Computed values

According to HSE06 ΔSCF on r2SCAN geometries, a Zn atom (with a share of the trapped electrons; neighbours O at 1.96 and 1.97 Å; nearest metal Ga at 2.40 Å; 4.02 Å from the defect) at an O vacancy holding one H (charge -1; as H on metal; the missing O was bonded to 1 Ga and 3 Zn; nearest metals Ga at 1.7 Å, Zn at 1.8 Å, Zn at 2.1 Å, Ga at 3.7 Å and In at 3.7 Å) in low-density amorphous InGaZnO4 (4.75 g/cm³) (remark: not checked against measurements; a learned potential made the glass; it may ionize in a larger cell; metals trap two of the electrons, and in HSE06 such forms are almost never as stable as charge +1; without the cell's charged background, about 0.2 eV higher per unit of positive charge) has a core-level Zn 2p binding-energy shift (relative to its element's mean in the defect-free film) of -0.33 eV.